DFT results

Crystal; Symmetry; Theory; Magnetization M [Bohr magnetons per atom]
ScOs2; P63/mmc; MS2; 0.00
Co2Al5; P63/mmc; r²SCAN+D3; 0.00